We ran DFT (r2SCAN) on CaSr2Cs3F9 (P-3m1, No. 164) and found that its Cs 5p PDOS per atom integrated over occupied states is 5.9, its VBM-referenced center of mass of the occupied Cs 5p partial DOS is -4.65 eV, its F 2p PDOS per atom integrated over occupied states is 5.8 and its VBM-referenced center of mass of the occupied F 2p partial DOS is -0.49 eV.
We ran DFT (r2SCAN) on Zn3Cu2Sc2 (C2/m, No. 12) and found that its Sc 3d PDOS per atom integrated over occupied states is 2.1, its occupied Sc 3d band center relative to the Fermi level is -1.84 eV, its Cu 3d PDOS per atom integrated over occupied states is 9.7, its occupied Cu 3d band center relative to the Fermi level is -3.57 eV, its Zn 3d PDOS per atom integrated over occupied states is 10 and its occupied Zn 3d band center relative to the Fermi level is -7.52 eV.
When Zn2RuLa2 (C2/m, No. 12) is calculated with DFT (r2SCAN), the La 5d PDOS per atom integrated over occupied states is 2.4, the occupied La 5d band center relative to the Fermi level is -1.86 eV, the La 4f PDOS per atom integrated over occupied states is 0.2, the occupied La 4f band center relative to the Fermi level is -1.44 eV, the Ru 4d PDOS per atom integrated over occupied states is 7.6 and the occupied Ru 4d band center relative to the Fermi level is -1.82 eV.
We ran DFT (r2SCAN) on YAg2O4 (C2/c) and found that its Ag 4d PDOS per atom integrated over occupied states is 9.2, its VBM-referenced center of mass of the occupied Ag 4d partial DOS is -4.51 eV, its Y 4d PDOS per atom integrated over occupied states is 1.1, its VBM-referenced center of mass of the occupied Y 4d partial DOS is -3.70 eV, its O 2p PDOS per atom integrated over occupied states is 4.9 and its VBM-referenced center of mass of the occupied O 2p partial DOS is -3.23 eV.
We ran DFT (r2SCAN) on NiRa2N2 (I4/mmm, No. 139) and found that its Ni 3d PDOS per atom integrated over occupied states is 8.4, its VBM-referenced center of mass of the occupied Ni 3d partial DOS is -1.96 eV, its N 2p PDOS per atom integrated over occupied states is 4.6 and its VBM-referenced center of mass of the occupied N 2p partial DOS is -1.74 eV.
We ran DFT (r2SCAN) on Al3ZnAg3 (R3m, No. 160) and found that its Ag 4d PDOS per atom integrated over occupied states is 9.7, its occupied Ag 4d band center relative to the Fermi level is -5.94 eV, its Zn 3d PDOS per atom integrated over occupied states is 9.9, its occupied Zn 3d band center relative to the Fermi level is -8.03 eV, its Al 3p PDOS per atom integrated over occupied states is 2.6 and its occupied Al 3p band center relative to the Fermi level is -3.93 eV.
We ran r²SCAN+U+rVV10 on C2H12F4N2O2V (P21) and found that its C 2p PDOS per atom integrated over occupied states is 2.9, its VBM-referenced center of mass of the occupied C 2p partial DOS is -6.20 eV, its O 2p PDOS per atom integrated over occupied states is 4.9, its VBM-referenced center of mass of the occupied O 2p partial DOS is -3.95 eV, its F 2p PDOS per atom integrated over occupied states is 5.6 and its VBM-referenced center of mass of the occupied F 2p partial DOS is -4.37 eV.
We ran DFT (r2SCAN) on LiPSeS2 (C2/m, No. 12) and found that its P 3p PDOS per atom integrated over occupied states is 2.9, its Se 4p PDOS per atom integrated over occupied states is 4.2, its VBM-referenced center of mass of the occupied Se 4p partial DOS is -2.82 eV, its S 3p PDOS per atom integrated over occupied states is 4.7 and its VBM-referenced center of mass of the occupied S 3p partial DOS is -2.25 eV.